First-principles data

* IrCu3 in Pmm2: rMS-RPBEl (remark: doubtful) mean Fermi speed 3.782 10⁵ m/s
* K2I3Cl in P-1: PBEsol+D3 (remark: doubtful) hole effective mass m_h* harmonically averaged over directions 0.721 m_0
* WSTe in R3m, +2% biaxial strain in the (0001) plane, other dimensions held: rVV10 energy difference ΔE with respect to the unstrained lattice 10.75 meV/atom, average in-plane stress (tensile positive) 3.681 GPa
* BaAuAgSn2 in F222: HSE06 mean density of states in a window of roughly ±0.4 eV centred on E_F 0.335 states/eV per atom, largest normal-mode wavenumber at the simulation cell's Brillouin-zone center 160.6 1/cm
* MgCd3S2Se2 in R3m, -2% biaxial strain in the (0001) plane: LDA energy difference ΔE with respect to the unstrained lattice 6.768 meV/atom, average in-plane stress (tensile positive) -2.715 GPa
* Cu4Zn2Si2Se5S3 in P1: PBEsol electron effective mass 0.14 m_0
* HfSnS2Se2 in Cm: GAM (remark: doubtful: it includes the strain energy of another functional's geometry) heat of formation -0.54 eV/atom
* BeCd4Te5 in I-4, at 2 GPa: PBEsol (remark: doubtful) static dielectric constant ε_0 11.0